Calculated properties

1. SrCaBiBr (R3m, #160): HSE06 conduction-band effective mass 0.19 m_0
2. Mg2C (Fm-3m), +3% biaxial strain in the (001) plane, other dimensions held: DD-r2SCANH calculated minimum direct band gap 2.050 eV
3. Y3Co2Ga (P4/mmm, #123), biaxial ε∥ = -1.5%, (001) plane: r2SCAN+rVV10 (remark: doubtful) total magnetic moment per atom 0.23 Bohr magnetons per atom
4. half-Heusler TiPtGe, uniaxially strained by +1.5% along [110], zero transverse strain: PBEsol (remark: without LO-TO splitting) top zone-centre optical mode 242 cm^-1
5. Ta2WVC4 (Pmm2, #25): PBEsol lowest zone-center optical phonon frequency (negative if imaginary) 116.8 cm^-1, λep 1.067, electron mean free path λ (300 K) 1.655 nm
6. Zr4PdAu (P4/mmm, #123): r²SCAN atomic volume 20.6 Å³ per atom
7. Ta2VMoGa2 (P-4m2, #115): HSE06 calculated band-gap energy 0.00 eV
8. orthorhombic PtSi: PBEsol density of electronic states g(E) within roughly 0.2 eV on either side of the Fermi level 0.225 states/eV per atom, G_VRH 76.17 GPa, E_VRH 202.4 GPa, isotropic Poisson ratio (VRH) 0.329, isotropic aggregate VP 4.897 km/s, speed of sound (shear waves, polycrystal) 2.474 km/s
9. LiCa4B3N6 (Im-3m), on the lattice of LiSr4B3N6: r2SCAN0 calculated band-gap energy 3.91 eV
10. K2ScInCl6 (R-3): r²SCAN formation energy per atom -2.09 eV atom⁻¹
11. K2NaRhH6 (P-3m1, #164): BLYP formation energy per atom -0.37 eV atom⁻¹
12. Cu2TeBr6 (R-3), -2.4% uniaxial strain along [1-100]: rVV10 strain energy per atom 1.690 meV atom⁻¹, applied uniaxial stress (σ > 0 for tension) -0.816 GPa
13. NbIrTiAl (F-43m, #216): MS2 (remark: not the ground state) atomic volume 15.7 Å³ per atom
14. Co3Si (P63/mmc): r²SCAN atomic volume 10.1 Å³ per atom
15. ZrRuFeSn (F-43m, #216), uniaxial strain ε = +0.8% along [110]: HSE06 calculated minimum direct band gap 1.245 eV
16. IBr (Cmcm, #63), constrained to the ICl lattice: HSE06+D3 calculated minimum direct band gap 2.735 eV
17. CdCN2 (R-3m, #166), uniaxial strain ε = +1.5% along [1-100]: PBEsol average lateral strain -0.421 %
18. YNiIn (P-62m, #189): r2SCAN+rVV10+SOC atomic volume 19.7 Å³ per atom
19. ordered Ta2.5Nb0.5C2 (P4/m, #83): AM05 atomic volume 11.8 Å³ per atom
20. ordered EuS0.25Se0.5Te0.25 (Cmmm, #65): HISS atomic volume 30.6 Å³ per atom
21. SnB2TiS6 (R-3, #148), biaxial ε∥ = +1%, (0001) plane: LDA strain energy per atom 1.237 meV atom⁻¹, direction-averaged in-plane stress σip (positive for tension) 1.170 GPa
22. chalcopyrite LiGaSe2: N12 conduction-band effective mass 0.25 m_0
23. Be4Se3O (P-43m, #215): MACE-MPA-0 (machine-learned potential) atomic volume 14.5 Å³ per atom
24. Ba3Sb2O8 (R-3m, #166): PET-OMat-S (machine-learned potential) lowest zone-center optical phonon frequency (negative if imaginary) -56.43 cm^-1